Calculated properties

complexation reaction [Pt(OH)4(H2O)2] + C3H4N2 ⇌ [Pt(C3H4N2)(OH)4(H2O)] + H2O in aqueous medium, ligand, in any protonation state: pyrazole by ωB97M-V/SMD//B3LYP-D4 with 12 explicit outer waters (remark: not checked against measurements, and ωB97M-V/SMD's mean absolute error on binding constants is 2.5 log units) → logarithm of the equilibrium constant (log_10 K) at 25 °C 8.4, ΔrG° at 25 °C -47.8 kJ/mol
the aqueous equilibrium [Sb(OH)6]⁻ + C2H5NO2 ⇌ [Sb(C2H4NO2)(OH)5]⁻ + H2O, ligand, in any protonation state: glycinate by LC-ωPBE-D3(BJ)/SMD//B3LYP-D4 with no outer waters (remark: not checked against measurements, and ωB97M-V/SMD's mean absolute error on binding constants is 9.3 log units) → logarithm of the equilibrium constant (log_10 K) at 25 °C -1.4
complexation reaction [NbO(C2H3O2)(OH)2(H2O)2] + C2H4O2 ⇌ [NbO(C2H3O2)(C2H4O2)(OH)2(H2O)] + H2O in aqueous medium, ligand, in any protonation state: acetate by LC-ωPBE-D3(BJ)/SMD//B3LYP-D4 with no outer waters (remark: not checked against measurements, and ωB97M-V/SMD's mean absolute error on binding constants is 9.3 log units) → logarithm of the equilibrium constant (log_10 K) at 25 °C -1.5
complexation reaction [RuO(OH)4] + H3PO4 ⇌ [RuO2(H2PO4)(OH)(H2O)] + H2O in aqueous medium, ligand, in any protonation state: phosphate by r²SCAN-D4/SMD//B3LYP-D4 with 12 explicit outer waters (remark: not checked against measurements, and ωB97M-V/SMD's mean absolute error on binding constants is 2.5 log units; a structure keeps a stray imaginary mode; a closed shell was kept, though an open one is lower) → logarithm of the equilibrium constant (log_10 K) at 25 °C -2.8
the aqueous equilibrium [NbO(H2PO4)(OH)2(H2O)2] + H3PO4 ⇌ [NbO(H2PO4)2(OH)(H2O)2] + H2O, ligand, in any protonation state: phosphate by LC-ωPBE-D3(BJ)/SMD//B3LYP-D4 with no outer waters (remark: not checked against measurements, and ωB97M-V/SMD's mean absolute error on binding constants is 9.3 log units) → logarithm of the equilibrium constant (log_10 K) at 25 °C 7.3
aqueous equilibrium [MoO(OH)3(H2O)] + HSO4⁻ + H⁺ ⇌ [MoO(SO4)(OH)(H2O)3], ligand, in any protonation state: sulfate by r²SCAN-D4/SMD//B3LYP-D4 with no outer waters and a literature proton hydration energy (remark: not checked against measurements, and ωB97M-V/SMD's mean absolute error on binding constants is 9.3 log units) → logarithm of the equilibrium constant (log_10 K) at 25 °C 0.8
the aqueous equilibrium [CrO2(OH)2] + C4H6O6 ⇌ [CrO2(C4H5O6)(OH)] + H2O, ligand, in any protonation state: L-tartrate by DLPNO-CCSD(T)/CBS//B3LYP-D4 plus ωB97M-V/SMD solvation with no outer waters (remark: not checked against measurements, and ωB97M-V/SMD's mean absolute error on binding constants is 9.3 log units; a large T1 diagnostic) → logarithm of the equilibrium constant (log_10 K) at 25 °C -0.6
ligand substitution [Zr(OH)2(H2O)6]²⁺ + C2H4O2 ⇄ [Zr(C2H3O2)(OH)(H2O)5]²⁺ + 2 H2O in aqueous medium, ligand, in any protonation state: acetate by r²SCAN-D4/SMD//B3LYP-D4 with 12 explicit outer waters (remark: not checked against measurements, and ωB97M-V/SMD's mean absolute error on binding constants is 2.5 log units) → logarithm of the equilibrium constant (log_10 K) at 25 °C 3.2